Crystal & Symmetry & Method & Rh 4d projected DOS at the Fermi level (states/eV per Rh atom) & Ir 5d projected DOS at the Fermi level (states/eV per Ir atom) & Cu 3d projected DOS at the Fermi level (states/eV per Cu atom) \\
\hline
RhIrCu & P6$_3$mc, hexagonal & r2SCAN & 1.10 & 0.91 & 0.24 \\